BaAg2SiSe3S (P1) by r2SCAN and r2SCAN+rVV10 (remark: signs depend on the cell's orientation) → Pockels tensor component r43 3.12 pm/V, Pockels tensor component r11 -2.50 pm/V, Pockels tensor component r22 -1.88 pm/V, Pockels tensor component r32 1.80 pm/V, Pockels tensor component r53 1.77 pm/V, Pockels tensor component r21 1.59 pm/V
scheelite-type CaF₄Zn by r²SCAN → percentage lattice strain Δa/a at 1% volume dilatation 0.30, percent change in lattice parameter c per 1% change in volume 0.40